DFT results

Within transition-state theory on rev-vdW-DF2//r2SCAN+rVV10 (no better than guessing on published processes), the initial uptake of (1-ethyl-1,4-cyclohexadiene)(ethylbenzene)ruthenium after the inhibitor 3-hexyne (100 Pa; a full layer wherever it stays) on bare Ru(0001) versus methylated amorphous SiO2 (a model of SiOCH), with 2.8 Si-CH3 and 1.4 OH per nm² (precursor at 10 Pa) (remark: this method missed its lab check on sticking probabilities; first steps on ideal surfaces, not a film's selectivity; one patch of a glass that a learned potential made; the limits are for a further step that takes 1 s or no time; the slab may have a lower form; this approach missed its lab check on selectivity; uptake on Ru(0001) is rough; uptake on SiOCH may be too low) is found to have a lower limit of log10 of the uptake rate on Ru(0001) over that on SiOCH (150 °C) of -80.7, a lower limit of log10 of the uptake rate on Ru(0001) over that on SiOCH (250 °C) of -64.8, a lower limit of log10 of the uptake rate on Ru(0001) over that on SiOCH (350 °C) of -54.0, a upper limit of log10 of the uptake rate on Ru(0001) over that on SiOCH (150 °C) of -78.2, a upper limit of log10 of the uptake rate on Ru(0001) over that on SiOCH (250 °C) of -60.2 and a upper limit of log10 of the uptake rate on Ru(0001) over that on SiOCH (350 °C) of -48.7.